crystal; symmetry; case; theory; remark; result
Ni2Si; Pnma; Hf on Si's site; RPBE on r2SCAN geometries; not checked against measurements; solution energy (against bulk Hf and bulk Si) 0.94 eV
gaseous Zn(SiCl3)Cl; -; name: chloro(trichlorosilyl)zinc; G0W0@ωB97X-D3(BJ)//ωB97X-D3(BJ); -; binding energy of occupied level 1 (counted from the highest, with levels of like energy grouped) 10.7 eV
Ni; Fm-3m; suspended (100)-oriented film, 0.69 nm in thickness,, 4-layer slab at 300 K, current in the [001] direction; DFT-PBEsol; not checked against measurements; "ballistic conductance per width (Fermi level shifted by -0.2 eV) 15.3 G₀/nm; ballistic conductance per width (Fermi level shifted by -0.1 eV) 16.6 G₀/nm; ballistic conductance per width (Fermi level shifted by +0.1 eV) 13.3 G₀/nm; ballistic conductance per width (Fermi level shifted by +0.2 eV) 12.3 G₀/nm"
transition state for diffusion of H into the Si-terminated MnP-type RhSi(011) surface; -; axes b < a < c, the most weakly bound atom of an adsorbed layer of 10.1 H atoms/nm² (8 per cell), with the others left on the surface, between its most stable site on the surface and that up to 2.15 Å deep; rev-vdW-DF2; -; "largest displacement of a host atom (in the cell, from all its H atoms together) 0.46 Å; strain energy of the host lattice (in the cell, from all its H atoms together) 1.15 eV"
Ga(C2H5)2(NH2) + NH3 → Ga(C2H5)(NH2)2 + C2H6 TS (protolysis, gas phase); -; singlet PES; ωB97X-D3(BJ); -; "Ga-C distance (breaking bond) 2.26 Å; Ga-C Mayer bond order (breaking bond) 0.50; H-N distance (breaking bond) 1.31 Å; H-N Mayer bond order (breaking bond) 0.41; Ga-N distance (forming bond) 2.00 Å; Ga-N Mayer bond order (forming bond) 0.65"
Ti; P63/mmc; free-standing 0.7 nm thick (0001) film, 3 atomic layers, 300 K, current along [11-20]; DFT-r2SCAN; "not checked against measurements; magnetic here, unlike the bulk, perhaps spuriously; functionals differ widely on its moments"; "ballistic conductance per width (Fermi level shifted by -0.2 eV) 8.09 G₀/nm; ballistic conductance per width (Fermi level shifted by -0.1 eV) 8.25 G₀/nm; ballistic conductance per width (Fermi level shifted by +0.1 eV) 6.95 G₀/nm; ballistic conductance per width (Fermi level shifted by +0.2 eV) 6.74 G₀/nm"
MgCp2 adsorbed on aminated monoclinic HfO2(001), with 3.8 bridging NH2 and 3.8 bridging OH per nm²; -; undissociated, 0.95 molecules/nm²; HSE06-D3//r2SCAN+rVV10; "not checked against measurements; partly dissociated, with a bond stretched by over 18%; the surface is metastable, as it has a lower form"; adsorption energy (negative if bound) -1.25 eV
amorphous 10:1:1 indium-gallium-zinc oxide; -; O atom (neighbours Ga at 1.94 Å (which has 5 O), In at 2.06 Å (5 O), In at 2.11 Å (6 O)), quenched sample #4, defects: none, rearranged to lower energy, broadening: 1 eV, energy calibration: measured ZnO peak; LAK with a full core hole on r2SCAN geometries; "such values missed their lab check; a learned potential made the glass"; "onset of the O K-edge absorption (where the cross-section reaches 0.25 Mb) 531.16 eV; centroid of the O K-edge absorption (over 528 to 548 eV) 538.42 eV; peak energy of the O K-edge absorption (1st of 2 peaks) 534.3 eV; peak energy of the O K-edge absorption (2nd of 2 peaks) 540.1 eV"
single Bi adatom at a densely packed step edge of Al(100); -; -; RPBE; the same calculation in r2SCAN+rVV10 missed its lab check on metal adatoms; adsorption energy at the step's foot, from the free atom (negative if bound) -2.766 eV
α-cristobalite SiO2(101) surface with 4.9 single silanol groups/nm²; -; "reaction O-GaEt2* + NH2 → O-GaEt(CH2CH2)* + NH3 (hydrogen abstraction by a radical; following O-H* + GaEt3 → O-GaEt2* + C2H6; the grafted Ga is bonded to one O and one OH of the surface), simulation box cross-sectional area: 1.63 nm2"; rev-vdW-DF2//r2SCAN+rVV10; not checked against measurements; "reaction energy (from the separated reactants to the separated products) -0.61 eV; reaction energy (from the separated reactants to the adsorbed products, before desorption) -1.28 eV; desorption energy of the gaseous product 0.67 eV"
atomic H on Al-precovered (14.3 nm⁻²) Al/Co-terminated CoAl(110); -; slab area 0.91 × 10⁻¹⁴ cm² per cell; rev-vdW-DF2; -; shortest bond from adsorbate H to surface Al 1.60 Å
monoclinic (P21/c) ZrO2; -; clamped to the polar phase's (101) plane at +3% biaxial strain, in its own lowest orientation; DFT-PBEsol; not checked against measurements; energy relative to the polar Pca21 film -59.5 meV per formula unit
an O vacancy with added N near the interface of amorphous Al2O3 on SnO(001); -; 1.1 Å into the amorphous Al2O3 from interface 1; HSE06+D3(BJ); "one site in one model; not checked against measurements"; "passivation reaction energy (negative if exothermic) exchanging atoms with N2 molecules (Fermi level at mid-gap of SnO) -1.45 eV; passivation reaction energy (negative if exothermic) from NH3, releasing 3/2 H2 (Fermi level at mid-gap of SnO) -0.34 eV"
Si0.5Ge0.5(100)-(2×1), with one H on each dimer atom; -; "Cl atom (in Cl3Si; bonded to Si; one of 3 alike) of the adsorbed product of the step Si-H* + SiCl4 → Si-SiCl3* + HCl, coverage 0.82 per nm²"; HSE06 ΔSCF on r2SCAN+rVV10 geometries; "not checked against measurements; one random arrangement of the alloy; the product may have lower forms"; core-level Cl 2p3/2 binding-energy shift (relative to Cl bonded to Si in gaseous SiCl4) -2.33 eV
wurtzite ZnO, clean (10-10) surface; -; ordered monolayer of the phosphonic acid C6H2F5O3P (R-PO(OH)2 → RPO3H* + H*, R = pentafluorophenyl, H* on a surface anion), 2.98 × 10¹⁴ molecules/cm², 1 per cell; BEEF-vdW on rev-vdW-DF2 geometries; "this kind of calculation missed its lab check; such changes were mostly too negative"; change in work function on coating (the step in the vacuum level, with no band bending) 1.06 eV
Aurivillius-phase SrBi2Ta2O9; Cmc21; As at the Ta position; DFT-r2SCAN; -; "unpaired electrons (charge +1) 1; unpaired electrons (charge 0) 0.0; unpaired electrons (charge -2) 0.0"
gaseous Sb4; -; name: tetraantimony; binary-encounter-Bethe (BEB) theory on G0W0 levels//ωB97X-D3(BJ); not checked against measurements; electron energy at the peak of the ionization cross section 44 eV
α-Al2O3; R-3c; C at the Al position, M_tot = 0 μ_B at q = +1, M_tot = 1 μ_B at q = 0; HISS; -; "mass-weighted displacement ΔQ between the charge states (+1/0) 1.51 amu^½ Å; largest displacement of an atom between the charge states (+1/0) 0.19 Å"
Zn and Hf co-doped wurtzite AlN (8.33% and 8.33% of cation sites, respectively); -; (0001)-oriented film at +1% biaxial strain, single Al40Zn4Hf4N48 special quasirandom structure, lowest unconstrained polarization-switching path found for 48 formula units; HSE06 on r2SCAN+rVV10 geometries; -; theoretical band gap (at the transition state) 3.65 eV
aqueous [Cu(NH3)5(H2O)]³⁺; -; octahedral, triplet; B3LYP-D4/C-PCM with no outer waters; -; "O-H bond length of the most positive H 0.973 Å; zero-point energy 578.3 kJ/mol; coordination number of Cu 6"
Au_1 on Mo(100); -; -; r2SCAN+rVV10; "this method missed its lab check on metal adatoms; the slab's magnetism may be an artefact"; adsorption energy from the free atom (negative if bound) -4.529 eV
zinc-blende SiC; -; Be at the Si position, 3C polytype, charge -1, spin 1/2, about C3v symmetry, nucleus: Be with 3 C at 1.82 to 1.83 Å, part of the defect, 2.3 Å from the atom with the most spin; r2SCAN on HSE06 geometries; -; "isotropic ⁹Be hyperfine coupling a 3.53 MHz; axial ⁹Be hyperfine coupling b (A∥ = a + 2b) -1.31 MHz; quadrupole coupling eQVzz/h of ⁹Be 1.66 MHz; net spin on the atom (in its Voronoi cell) 0.046 electrons"
ordered In0.25Al0.75As; P-43m; P at the As position, alloy with ordered site occupancies; DFT-HSE06; -; only stable charge 0.00 e
hydroxylated anatase TiO2(001), with 4.7 terminal OH per nm²; -; "C atom (in C10H31N5Ta; bonded to 3 H and N; one of 10 alike) of reacted Ta(NMe2)5 (turned into C10H31N5Ta (with H from the slab, on O)), coverage 0.78 per nm²"; r2SCAN on r2SCAN+rVV10 geometries; "the real surface's full reconstruction is left out; other products may be lower"; "Bader charge of C (ground state) 0.31 e; Bader charge of C (with the core hole, counting its charge) -0.78 e; adsorbate's gain of Bader electrons with the core hole (which overstates the charge transfer) 0.08; range of the initial-state C 1s shifts over the like atoms (highest less lowest) 0.53 eV"
initially bare (110)-oriented rutile GeO2 after replacement of 8.4 × 10¹⁴ O atoms/cm² with 2 F per atom removed; -; reaction O(surface) + 2 HF(g) → 2 F(surface) + H2O(g), periodic surface cell, 1.07 nm² in area; rev-vdW-DF2//r2SCAN+rVV10; "not checked against measurements; sensitive to the slab's thickness"; "mean reaction energy (from zero up to this coverage) -0.79 eV; mean reaction energy (from 5.6 per nm² up to this coverage) -0.47 eV"
tetragonal (P42/nmc) HfO2 with Ce on 12.5% of the cation sites; -; clamped to the polar phase's (001) plane at -2% biaxial strain, in its own lowest orientation, one quasi-random Hf28Ce4O64 cell; DFT-r2SCAN; "not checked against measurements; the tetragonal cell is distorted, and is tetragonal only on average"; "shortest edge of the pseudocubic cell 4.983 Å; middle edge of the pseudocubic cell 5.183 Å; longest edge of the pseudocubic cell 5.305 Å"
zircon-type HfSiO4; -; pair made of an O-site vacancy and a Si-on-Hf antisite defect, lowest-energy configuration for each charge state; DFT-HSE06; not checked against measurements; "change in formation energy at a hydrostatic volume change of -1.5% (charge +2, Fermi level at the valence band top) -228 meV; change in formation energy at a hydrostatic volume change of +1.5% (charge +2, Fermi level at the valence band top) 176 meV; change in formation energy at -2% biaxial strain in the (001) plane (charge +2, Fermi level at the valence band top) -870 meV; change in formation energy at -1% strain under uniaxial stress along [100] in the most favourable orientation (charge +2, Fermi level at the valence band top) -301 meV; change in formation energy at +1% strain under uniaxial stress along [100] in the most favourable orientation (charge +2, Fermi level at the valence band top) 34 meV"
W; Im-3m; foreign Ag atom on the (110) crystal face, (5 4 -1) vicinal without reconstruction, 11.6 Å wide terraces separated by steps running along [1-11], Ag–Ag spacing 8.2 Å parallel to the steps; RPBE on rescaled PBEsol geometries; "the same calculation in r2SCAN+rVV10 missed its lab check; a single point with large forces left, so relaxing it would change the energy"; "binding energy to the step (from its best terrace site to its best step site, positive if it gathers at steps) 0.26 eV; change in the step energy per length (on moving the Ag from the terrace to the step) -32 meV/Å; log10 of the ratio of its best step site's occupancy to its best terrace site's (dilute Boltzmann estimate at 25 °C) 4.5; log10 of the ratio of its best step site's occupancy to its best terrace site's (dilute Boltzmann estimate at 200 °C) 2.8; log10 of the ratio of its best step site's occupancy to its best terrace site's (dilute Boltzmann estimate at 400 °C) 2.0"
a-InGaO (In:Ga = 1:5); -; O atom (bonded to 3 Ga at 1.86 to 1.96 Å) (the lower in coupling of 2 such), pristine, quenched model 7; r2SCAN with semicore states; "such values missed their lab check; a learned potential made the glass"; quadrupole coupling C_Q of ¹⁷O 5.04 MHz
GaN(10-10) surface with one terminal Ga-F bond per top-layer Ga and one terminal N-H bond per top-layer N; -; etch step *GaF + *N + HF(g) + HF(g) → *GaF-F + *N-H + HF(g) (HF splitting its H-F bond over GaF and N, with a second HF as the proton's relay), simulation box with 0.99 nm² in-plane area; r2SCAN+rVV10; "the molecule first splits at other atoms; the saddle covers only a later part of the step"; "zero-point correction to the activation barrier (from the adsorbed state) 0.01 eV; zero-point correction to the transition-state energy (relative to the separated reactants) 0.17 eV"
H_fcc/Ru(0001) at θ_H = 1; -; "N atom (in C16H41HfN4, which has no bond to the surface; bonded to H, 2 C and Hf) of reacted Hf(NEt2)4 (turned into C16H41HfN4 (with H from the slab, with no bond to the surface)), coverage = 0.63/nm2"; RPBE ΔSCF on r2SCAN+rVV10 geometries; "its lab check passed, but had no case like this; other products may be lower; the hole is probably overscreened in this small cell"; core-level N 1s binding energy (from the Fermi level, calibrated to one measured line) 400.82 eV
β-Si3N4(0001) with 6.0 NH2 and 6.0 NH per nm², after adding 2.7 HCl per nm²; -; one impact of a neutral 50 eV Ar atom, incident along the normal, on a line that passes 1.67 Å from Cl 1.9 Å above the top and 1.51 Å from H 0.5 Å above the top, slab at 0 K; DFT-r2SCAN; "not checked against measurements; a longer run might end differently; one trajectory, not a mean"; lasting energy change (of the relaxed slab holding the Ar and whatever left it, at rest, over the untouched slab and the free projectile) 12.17 eV